DFT results

| Crystal | Symmetry | System | Theory | Remark | Result |
|---|---|---|---|---|---|
| Mg-doped antipolar orthorhombic Pbca HfO$_{2}$ with 6.25% Mg on the cation sites and 3.12% charge-compensating O vacancies on the O sites | - | +2% biaxial strain relative to the polar phase's (111) plane, lowest-energy orientation for this phase, one Hf$_{30}$Mg$_{2}$O$_{62}$ SQS cell | DFT-LDA | not checked against measurements | energy difference from the polar Pca2_1 film, E − E$_{film}$(Pca2_1) 4.6 meV per formula unit |
| elemental silicon (Si) | Fd$\bar{3}$m | Ga interstitial at the 90° Shockley partial dislocation, Burgers vector 1/6⟨112⟩, line along ⟨110⟩, glide plane (111), core structure: glide set, with the double-period reconstruction, one defect per 15.4 Å of line | r2SCAN meta-GGA | - | d$_{NN}$(Ga), bulk, q = +1 2.48 Å; Lowdin charge of Ga, bulk defect in charge state +1 -0.04 e |
| gas-phase proton-transfer reaction Ti(NH$_{2}$)$_{3}$F + NH$_{3}$ → Ti(NH$_{2}$)$_{4}$ + HF | - | - | ωB97M-V//ωB97X-D3(BJ) | this method missed its lab check on activation energies; the saddle lies below the separated products | ΔH‡ (298 K, singlet path, vs. separated reactants) 70.9 kJ mol⁻¹ |
| the first transition state in the aqueous cleavage of the Si-Si bond of SiH(SiH3)2-SiH3 (a cluster model of silicon) by OH⁻ | - | no further explicit waters, etchant at 1 mol/L, associative path; at this point: Si-O forms | ωB97M-V/SMD//B3LYP-D4 | - | Wiberg bond order (WBO) of the silicon–silicon bond to the leaving group 1; charge of the central Si in Knizia's intrinsic atomic orbital scheme 0.06 e; IAO charge on the leaving Si 0.42 e; Si-O WBO (bond being formed) 0.04 |